- a-In-Ga-O (cation ratio In:Ga = 2:1), O atom (neighbours Ga at 1.84 Å (which has 4 O), Ga at 1.92 Å (4 O), In at 2.18 Å (5 O); 3.68 Å from the defect) at an O vacancy holding one H (charge +1; as H on metal; the missing O was bonded to 1 In and 2 Ga; nearest metals In at 1.6 Å, Ga at 1.9 Å, Ga at 3.2 Å, In at 3.2 Å and Ga at 3.3 Å): HSE06 ΔSCF on r²SCAN geometries (remark: not checked against measurements; a learned potential made the glass; includes a lasting rearrangement of the glass; without the cell's charged background, about 0.2 eV higher per unit of positive charge) O 1s BE shift vs. mean O BE of the defect-free film 0.47 eV
- reaction NH3* + O* → NH2* + OH* on the Hf/N-terminated HfN(100) surface: harmonic transition-state theory on rev-vdW-DF2 (remark: this method missed its lab check on barriers) log₁₀(k_−1/s⁻¹), reverse step, per site with θ = 1 for each reacting adsorbate, T = 300 °C 7.5
- β-Si3N4(0001) with 6.0 OH and 6.0 NH per nm², Al atom (bonded to 2 C and Cl, and to O of the surface) of intact adsorbed AlMe2Cl, coverage 0.67 per nm²: r²SCAN on r²SCAN+rVV10 geometries (remark: the surface is metastable, as it has a lower form; a bond of the surface opens) Al Bader charge (ground state) 2.34 e, Bader charge on core-ionised Al, counting the hole's positive charge 2.50 e, ΔN_Bader of the adsorbate (core-hole state minus ground state, overestimates charge transfer) 0.15
- scandium trialuminide (Pm-3m, cubic), randomly distributed substitutional Cl on Al sites, defect-to-lattice-site ratio 12.0:100, corresponding to 16% of the aluminum positions: GGA-PBEsol (remark: many defects may have changed form on relaxing) mass density 3.00 g/cm³, volume change relative to the perfect crystal with the same number of lattice sites (uncertainty at least 0.5 percentage points) 6.3 %
- hafnium dioxide, hafnium recoil atom, monoclinic (baddeleyite), β = 99° with a < b < c, 7-coordinated by O, N = 192, T = 0 K, recoil direction d = [-1 0.71 -0.52], 22° from the direction to a bonded neighbour, 0.8 Å miss distance from the O atom 4.9 Å ahead, one trajectory, recoil energy 32.6 eV: r²SCAN molecular dynamics distance of the primary knock-on atom (PKA) from its initial position at 8.68 fs 0.51 angstrom, distance of the primary knock-on atom (PKA) from its initial position at 12.51 fs 0.72 angstrom, distance of the primary knock-on atom (PKA) from its initial position at 18.47 fs 1.01 angstrom, distance of the primary knock-on atom (PKA) from its initial position at 28.38 fs 1.41 angstrom, distance of the primary knock-on atom (PKA) from its initial position at 41.76 fs 1.84 angstrom, distance of the primary knock-on atom (PKA) from its initial position at 62.6 fs 2.28 angstrom
- amorphous HfO2 on amorphous In2O3, Hf atom (bonded to 6 O at 2.02 to 2.26 Å; 3.1 Å from the defect's centre; 3.6 Å into the amorphous HfO2 from the interface) at an O vacancy with added S (charge +6; 2.2 Å into the amorphous HfO2 from the interface) in a stack: HSE (remark: one small model of the interface; includes a wider rearrangement of the stack) ground-state intrinsic atomic orbital (IAO) charge on the hafnium atom 1.52 e
- RuTi (Pm-3m, cubic), iron diffusion by exchange with a vacancy, occupying the Ti lattice site, associated with a missing Ti atom: r²SCAN (remark: this method missed its lab check; an upper bound) Ea for diffusion at constant cv 2.79 eV
- normal spinel magnesium aluminium oxide, point defect Pt_{Mg}, using elemental reference phases for the atomic chemical potentials: rev-vdW-DF2 with HSE06 band edges (remark: not checked against measurements) formation energy ΔEf with the Fermi level at the center of the bandgap 8.94 eV, ground-state defect charge for EF − EV = Eg/2 0.00 e
- NaCl-type MgO supercell (16 f.u.) with 2 Zr and 4 Li substituting for Mg, zero-stress geometry in C2/m, lowest-energy atomic arrangement found, axes chosen so that apc ≤ bpc ≤ cpc: GGA-PBEsol (remark: the same calculation in r2SCAN+rVV10 missed its lab check) soft-mode wavenumber along a 240 cm⁻¹, frequency of the b-polarised soft phonon 246 cm⁻¹, ω_soft (E ∥ c) 246 cm⁻¹, proportion of the ionic dielectric response along a arising from the soft phonon 0.17, soft-mode fraction of the ionic dielectric constant along b 0.11, relative contribution of the soft mode to the lattice dielectric constant along c 0.11
- gallium mononitride, nearest-neighbor Be_{Ga}–Mn_{Ga} pair, most favourable atomic arrangement for each defect charge: DD-r²SCAN (remark: not checked against measurements) minimum principal component of the elastic dipole tensor for q = 0 (positive = expansive) -12.1 eV, intermediate eigenvalue of the elastic dipole tensor in charge state 0 (positive for lattice expansion) -10.4 eV, largest principal value of the elastic dipole tensor in charge state 0 (positive for lattice expansion) -5.2 eV
- the reaction Al(MeCp)* → Al* + (MeCp)* on Al-terminated D023-ZrAl3(110): RPBE//rev-vdW-DF2 (remark: DFT didn't follow the whole path) ETS − EIS, with the adsorbed reactant as initial state 0.77 eV, TS energy vs. gas-phase reactant -0.40 eV
- pristine Si(100) in the p(2×2) buckled-dimer reconstruction after an uptake of 1.7 H atoms nm⁻², recoil ejection of H from the surface, T = 0 K, cell area A = 1.18 nm², E_recoil = 3.689 eV, outward and ⊥ surface, outermost H bound to 1 surface Si, single trajectory: r²SCAN molecular dynamics sphere-integrated magnetic moment on the H after 2.14 fs 0.00 Bohr magnetons, sphere-integrated magnetic moment on the H after 4.95 fs 0.00 Bohr magnetons, sphere-integrated magnetic moment on the H after 9.16 fs 0.32 Bohr magnetons, sphere-integrated magnetic moment on the H after 15.16 fs 0.36 Bohr magnetons